Computed values

[DFT-PBEsol] TaCoO3 (R-3): shear modulus (Hill average) = 38.95 GPa, Young's modulus (Hill average) = 108.2 GPa, elastic constant C11 = 252.4 GPa, elastic constant C12 = 177.2 GPa, elastic constant C13 = 119.0 GPa, elastic constant C33 = 177.0 GPa